Computed values

Within DFT-PBEsol, neutral Ta on the As site (Ta_As) (8-fold site) in tantalum diarsenide (C2/m) (36-atom cell) is found to have a computed ε(lowest unoccupied) − ε(highest occupied) of 0.000 eV.
Within DFT-PBEsol, a neutral Y-site vacancy (V_Y) (site 2 of 3) in Y5Sc3Sb8 (R-3m) (32-atom cell) is found to have a computed ε(lowest unoccupied) − ε(highest occupied) of 0.000 eV.
A neutral Sb-site vacancy (V_Sb) (next to 3 Ga and 1 In) in ordered In0.4Ga0.6P0.2Sb0.8 (Cm) (30-atom cell) was studied in DFT-PBEsol (remark: doubtful: the moment doesn't fit the electron count, so bands are partly filled on this k-mesh), where its computed ε(lowest unoccupied) − ε(highest occupied) equals 0.000 eV.
Within DFT-PBEsol, Mn substituting for Ga (site 3 of 4) in InGa4N5 (Cm) (1 in 12) (remark: doubtful) is found to have a computed ε(lowest unoccupied) − ε(highest occupied) of 0.000 eV.
Within DFT-PBEsol, substitutional Bi on the Sn site (Bi_Sn) (next to 2 S and 4 Se) in Pb3Sn2S4Se (I4mm) (1 in 10) is found to have a computed ε(lowest unoccupied) − ε(highest occupied) of 0.000 eV.
Substitutional Te on the Zn site (Te_Zn) (site 1 of 2) in zinc orthovanadate (Cmce) (1 in 6) was studied in DFT-HSE06, where its computed ε(lowest unoccupied) − ε(highest occupied) equals 1.408 eV, its net spin magnetic moment per cell equals 2 μ_B and its max. atomic spin moment ms equals 0.945 μ_B.
A neutral S-site vacancy (V_S) (site 3 of 4) in W2CrS4Se2 (P3m1) (36-atom cell) was studied in r2SCAN+rVV10 (remark: doubtful: the cells may be in different spin or electronic states, so their differences needn't come from the stated change), where its computed ε(lowest unoccupied) − ε(highest occupied) equals 0.000 eV and its computed largest gap near EF equals 0.227 eV.
Within DFT (LDA), substitutional Fe on the Hg site (Fe_Hg) in cubic mercury telluride (F-43m) (1 in 16) (remark: doubtful: the moment doesn't fit the electron count, so bands are partly filled on this k-mesh) is found to have a computed ε(lowest unoccupied) − ε(highest occupied) of 0.000 eV.
Within DFT-HSE06, neutral Se on the Ge site (Se_Ge) (next to 1 S, 4 Se and 1 Te) in Ge6SSe2Te3 (P1) (24-atom cell) is found to have a computed ε(lowest unoccupied) − ε(highest occupied) of 0.000 eV.
Within DFT-HSE06, substitutional Pb on the Ge site (Pb_Ge) (site 2 of 13) in ordered Ge6.5Si0.5C (P1) (1 in 26) is found to have a computed ε(lowest unoccupied) − ε(highest occupied) of 0.043 eV.
Substitutional Bi on the Se site (Bi_Se) (site 2 of 3) in monoclinic arsenic selenide (P21/c) (1 in 24) was studied in TM, where its computed ε(lowest unoccupied) − ε(highest occupied) equals 0.374 eV.
The neutral Cd self-interstitial (Cd_i) in Pb2CdSe3 (P-3m1) (24-atom cell) was studied in DFT (LDA), where its computed ε(lowest unoccupied) − ε(highest occupied) equals 0.032 eV.
Substitutional Bi on the Si site (Bi_Si) in orthorhombic barium orthosilicate (1 in 4) was studied in DD-RSH-CAM, where its computed ε(lowest unoccupied) − ε(highest occupied) equals 3.858 eV, its net spin magnetic moment per cell equals 1 μ_B and its max. atomic spin moment ms equals 0.373 μ_B.
Within revTPSS, a neutral Ga vacancy (site 2 of 3) in Ga3AlN4 (R3m) (32-atom cell) is found to have a computed ε(lowest unoccupied) − ε(highest occupied) of 0.400 eV.
A neutral Cu-site vacancy (V_Cu) (site 1 of 2) in AgCu2BiF8 (I-4) (24-atom cell) was studied in HSEsol, where its computed ε(lowest unoccupied) − ε(highest occupied) equals 2.342 eV, its net spin magnetic moment per cell equals 3 μ_B and its max. atomic spin moment ms equals 0.824 μ_B.
A neutral Hf-site vacancy (V_Hf) in Hf2WIrO8 (Cmmm) (24-atom cell) was studied in DFT-HSE06, where its computed ε(lowest unoccupied) − ε(highest occupied) equals 1.076 eV, its net spin magnetic moment per cell equals 2 μ_B and its max. atomic spin moment ms equals 0.898 μ_B.